DFT results

r²SCAN run on Ba2Au5Ga (space group I4mm) finished: electric field gradient Vzz at Ba = 10.7 ×10²¹ V/m², ηQ(Ba) = 0.15, magnitude of e²qQ/h at the Ba site = 61.0 MHz, frequency of the uppermost Ba NQR line = 30.6 MHz, electric field gradient Vzz at Ga = 2.64 ×10²¹ V/m², ηQ(Ga) = 0.00
r²SCAN run on ScMg5Pd2 (space group Immm) finished: Re(ε) at 633 nm = -11, imaginary part of the dielectric function at 633 nm = 10
r²SCAN run on Th(TeO3)2 (space group P21/c, No. 14) finished: hole effective mass at 10 degrees from the crystallographic c direction = 5.1 m_0, b-axis hole effective mass = 5.8 m_0, hole effective mass at 10° from the normal to the bc plane = 10 m_0
r²SCAN run on WRh3 (space group P63/mmc, No. 194) finished: reflectivity (450 nm) = 68 %, reflectivity (550 nm) = 63 %, reflectivity (633 nm) = 63 %, reflectivity (650 nm) = 63 %
r²SCAN run on Zn2GaAl8 (space group C2/m) finished: electric field gradient Vzz at Zn = -0.80 ×10²¹ V/m², ηQ(Zn) = 0.53, magnitude of e²qQ/h at the Zn site = 2.35 MHz, frequency of the uppermost Zn NQR line = 0.671 MHz
r²SCAN run on MgCrIr2 (space group P4/mmm, No. 123) finished: plasma frequency ωp = 3.63 eV, vF,rms = 5.39 ×10⁵ m/s, figure of merit ρ0λ = 21.6 ×10⁻¹⁶ Ω m², minimum plasma energy ħω_p = 1.42 eV, maximum plasma frequency = 4.33 eV, resistivity × MFP along the best axis = 15.2 ×10⁻¹⁶ Ω m²
r2SCAN+rVV10 run on HfNbTe4 (space group P2/m) finished: E_form = -0.71 eV/atom
r²SCAN run on Zr5Sn3 (space group P63/mcm, No. 193) finished: ⟨V_Bader⟩(Zr) = 18.5 Å³, ⟨V_Bader⟩(Sn) = 30.0 Å³
r²SCAN run on ZrCuGeP (space group P4/nmm) finished: volume per atom = 15.7 Å3/atom
r2SCAN+rVV10 run on Bi2ZrS5 (space group Cmcm, No. 63) finished: magnitude of e²qQ/h at the Zr site = 31.5 MHz, frequency of the uppermost Zr NQR line = 8.56 MHz
r²SCAN run on Sr2La2MgRuO8 (space group P4/mmm, No. 123) finished: electric field gradient Vzz at Sr = -7.65 ×10²¹ V/m², ηQ(Sr) = 0.08, magnitude of e²qQ/h at the Sr site = 56.4 MHz, frequency of the uppermost Sr NQR line = 9.39 MHz, electric field gradient Vzz at La = -6.19 ×10²¹ V/m², ηQ(La) = 0.02
r2SCAN shifted to the HSE06 gap + SOC run on MgZnTe2 (space group P3m1, No. 156) finished: static refractive index n(0) = 2.49, ε∞ = 6.18, n at 589 nm = 2.74, optical birefringence (λ → ∞) = 0.010, optical birefringence at 589 nm = 0.057, threshold energy for direct absorption of 1 per micrometer = 2.13 eV